Calculated properties

| Formula | Space group | System | Theory | Formation enthalpy [eV] |
|---|---|---|---|---|
| PtCu2Al | P4/mmm | neutral Pt-on-Cu antisite (Pt_{Cu}), vs. pure elements, 32 atoms/cell | r2SCAN meta-GGA | -0.89 |